Calculated properties

* PbBPO5 in P3121, no. 152: r²SCAN shifted to the HSE06 gap+SOC refractive index n (λ → ∞) 1.85, ε∞ 3.44, refractive index at 589 nm 1.89, zero-frequency electronic birefringence Δn(0) 0.028, birefringence (λ = 589 nm) 0.030, Abbe no. 40
* NaBaBiZrO6 in F-43m: r²SCAN shifted to the HSE06 gap refractive index n (λ → ∞) 2.03, ε∞ 4.14, refractive index at 589 nm 2.10, Abbe no. 23, E_onset (direct absorption, α = 1/μm) 3.97 eV, theoretical offset of the absorption onset above the band gap 0.95 eV
* Ca2WO5 in Pnma, no. 62: r²SCAN shifted to the HSE06 gap refractive index n (λ → ∞) 2.08, ε∞ 4.32, refractive index at 589 nm 2.14, zero-frequency electronic birefringence Δn(0) 0.008, birefringence (λ = 589 nm) 0.012, Abbe no. 25
* Sr2PbMnO6 in P21/c, no. 14: r²SCAN+U shifted to the HSE06 gap refractive index n (λ → ∞) 2.45, ε∞ 6.02, refractive index at 589 nm 2.84, zero-frequency electronic birefringence Δn(0) 0.018, birefringence (λ = 589 nm) 0.022, E_onset (direct absorption, α = 1/μm) 2.20 eV
* HoAgSe2 in P212121: r²SCAN shifted to the HSE06 gap refractive index n (λ → ∞) 2.71, ε∞ 7.35, refractive index at 589 nm 2.99, zero-frequency electronic birefringence Δn(0) 0.091, birefringence (λ = 589 nm) 0.098, E_onset (direct absorption, α = 1/μm) 2.67 eV
* EuYbH2Br2 in P4mm: r²SCAN shifted to the HSE06 gap refractive index n (λ → ∞) 2.06, ε∞ 4.26, refractive index at 589 nm 2.18, zero-frequency electronic birefringence Δn(0) 0.053, birefringence (λ = 589 nm) 0.071, E_onset (direct absorption, α = 1/μm) 2.62 eV
* Li4CrOsO6 in C2: r²SCAN+U shifted to the HSE06 gap refractive index n (λ → ∞) 2.15, ε∞ 4.61, refractive index at 589 nm 2.24, zero-frequency electronic birefringence Δn(0) 0.146, birefringence (λ = 589 nm) 0.175, Abbe no. 12
* PbZnSn2Cl8 in P-1, no. 2: r²SCAN+rVV10 shifted to the HSE06 gap refractive index n (λ → ∞) 2.14, ε∞ 4.57, refractive index at 589 nm 2.23, zero-frequency electronic birefringence Δn(0) 0.121, birefringence (λ = 589 nm) 0.148, Abbe no. 17
* MgCd4O5 in I4/mmm, no. 139: r²SCAN shifted to the HSE06 gap refractive index n (λ → ∞) 2.17, ε∞ 4.70, refractive index at 589 nm 2.31, zero-frequency electronic birefringence Δn(0) 0.016, birefringence (λ = 589 nm) 0.037, E_onset (direct absorption, α = 1/μm) 2.30 eV
* C12H11N3O7 in P-1, no. 2: r²SCAN+rVV10 shifted to the HSE06 gap refractive index n (λ → ∞) 1.83, ε∞ 3.34, refractive index at 589 nm 1.91, zero-frequency electronic birefringence Δn(0) 0.397, birefringence (λ = 589 nm) 0.493, Abbe no. 12
* K2PbHgI4 in C2/m, no. 12: r²SCAN shifted to the HSE06 gap+SOC refractive index n (λ → ∞) 2.20, ε∞ 4.85, refractive index at 589 nm 2.40, zero-frequency electronic birefringence Δn(0) 0.064, birefringence (λ = 589 nm) 0.115, E_onset (direct absorption, α = 1/μm) 2.48 eV
* C19H16N2O2 in P-1, no. 2: r²SCAN+rVV10 shifted to the HSE06 gap refractive index n (λ → ∞) 1.82, ε∞ 3.33, refractive index at 589 nm 1.89, zero-frequency electronic birefringence Δn(0) 0.459, birefringence (λ = 589 nm) 0.553, Abbe no. 15
* BaB2O4 in Pbcn, no. 60: r²SCAN shifted to the HSE06 gap refractive index n (λ → ∞) 1.62, ε∞ 2.61, refractive index at 589 nm 1.63, zero-frequency electronic birefringence Δn(0) 0.094, birefringence (λ = 589 nm) 0.098, Abbe no. 68; vs observed: BaB2O4 (β, R3c): refractive index = 1.66 (single crystal), size of the birefringence = 0.1126 (single crystal)
* RbCaTaS4 in P21/m, no. 11: r²SCAN+rVV10 shifted to the HSE06 gap refractive index n (λ → ∞) 2.16, ε∞ 4.66, refractive index at 589 nm 2.27, zero-frequency electronic birefringence Δn(0) 0.075, birefringence (λ = 589 nm) 0.094, Abbe no. 13
* C10H8BrN in P21/c, no. 14: r²SCAN+rVV10 shifted to the HSE06 gap refractive index n (λ → ∞) 1.95, ε∞ 3.81, refractive index at 589 nm 2.06, zero-frequency electronic birefringence Δn(0) 0.376, birefringence (λ = 589 nm) 0.454, Abbe no. 9.5
* C11H8IN3O2 in P-1: r²SCAN+rVV10 shifted to the HSE06 gap refractive index n (λ → ∞) 1.82, ε∞ 3.31, refractive index at 589 nm 1.88, zero-frequency electronic birefringence Δn(0) 0.521, birefringence (λ = 589 nm) 0.584, Abbe no. 19
* C8H12Cl2N6O4 in C2/c, no. 15: r²SCAN+rVV10 shifted to the HSE06 gap refractive index n (λ → ∞) 1.88, ε∞ 3.54, refractive index at 589 nm 2.01, zero-frequency electronic birefringence Δn(0) 0.353, birefringence (λ = 589 nm) 0.375, E_onset (direct absorption, α = 1/μm) 2.51 eV
* Fe2IrBr8 in Cm, no. 8: r²SCAN+U+rVV10 shifted to the HSE06 gap refractive index n (λ → ∞) 2.21, ε∞ 4.89, refractive index at 589 nm 2.47, zero-frequency electronic birefringence Δn(0) 0.253, birefringence (λ = 589 nm) 0.596, E_onset (direct absorption, α = 1/μm) 1.81 eV
* Li2BaSiSe4 in I-42m, no. 121: r²SCAN+rVV10 shifted to the HSE06 gap refractive index n (λ → ∞) 2.25, ε∞ 5.06, refractive index at 589 nm 2.35, zero-frequency electronic birefringence Δn(0) 0.015, birefringence (λ = 589 nm) 0.019, Abbe no. 17
* BiIrS in Pca21, no. 29: r²SCAN shifted to the HSE06 gap refractive index n (λ → ∞) 4.11, ε∞ 16.9, refractive index at 589 nm 5.24, zero-frequency electronic birefringence Δn(0) 0.142, birefringence (λ = 589 nm) 0.360, E_onset (direct absorption, α = 1/μm) 1.72 eV
* Rb3LiNp2Se6 in C2/m, no. 12: r²SCAN+rVV10 shifted to the HSE06 gap refractive index n (λ → ∞) 2.26, ε∞ 5.13, refractive index at 589 nm 2.46, zero-frequency electronic birefringence Δn(0) 0.158, birefringence (λ = 589 nm) 0.278, E_onset (direct absorption, α = 1/μm) 2.34 eV
* Pb15TiO17 in Pmm2, no. 25: r²SCAN+rVV10 shifted to the HSE06 gap refractive index n (λ → ∞) 2.44, ε∞ 5.93, refractive index at 589 nm 2.58, zero-frequency electronic birefringence Δn(0) 0.096, birefringence (λ = 589 nm) 0.121, E_onset (direct absorption, α = 1/μm) 3.32 eV
* C6H5IO in P21/c, no. 14: r²SCAN+rVV10 shifted to the HSE06 gap refractive index n (λ → ∞) 1.97, ε∞ 3.90, refractive index at 589 nm 2.05, zero-frequency electronic birefringence Δn(0) 0.085, birefringence (λ = 589 nm) 0.105, Abbe no. 17
* Sr2Fe2O5 in Fmmm: r²SCAN+U shifted to the HSE06 gap refractive index n (λ → ∞) 2.03, ε∞ 4.10, refractive index at 589 nm 2.10, zero-frequency electronic birefringence Δn(0) 0.088, birefringence (λ = 589 nm) 0.102, Abbe no. 17